crystal & symmetry & functional & density of states within about 0.2 eV of the Fermi energy [states/eV per atom] & spin polarization near E_F [%] & largest on-site spin moment [Bohr magnetons] \\
\hline
CeZnIn & P6_3/mmc, No. 194 & mBEEF & 1.330 & 62.62 & 1.125 \\